Calculations on pyrochlore Pr2Zr2O7 with the study of doping limits (r2SCAN, against HSE06's band edges) yield an n-type doping limit below the CBM of 0.677 eV and a p-type dopability limit above the valence band edge of 1.31 eV.
Calculations on the (0001) surface of Zr3O2 (R-3c) with DFT-PBEsol yield a work function of 4.11 eV.
With r2SCAN+rVV10, we obtain for Ho2SiI2 (R-3m) (remark: 4f moments left out) a net magnetization of 0.00 μB/atom.
Calculations on Mg3NiO4 (Pm-3m) with r2SCAN+U (on a learned potential's structures, which DFT didn't relax again where its forces were small, with any size correction from that potential's own relaxations) yield a migration energy for vacancy-mediated O diffusion along the most favorable pathway of 2.34 eV.
With DFT-r2SCAN, we obtain for SrZrSi2O7 (P21/c) a mass per unit volume of 3.91 g/cm3, an energy relative to competing phases of 9 meV atom⁻¹ and a cohesive energy per atom of 6.68 eV/atom.
With the study of a defect (r2SCAN, against HSE06's band edges), we obtain for the Fe_i defect in Cu2HgGeSe2S2 (C2) an E_f(defect) at EF = (EV + EC)/2 for the most favorable chemical potentials of 1.63 eV.
Calculations on Ni2CrO2(BO3) (Pbam) with r2SCAN+U yield a net magnetization of 0.00 μB/atom.
With DFT-r2SCAN, we obtain for the (210) facet of MnCo7Pd24 (Pm-3m) a surface energy per unit area of 1.84 J/m².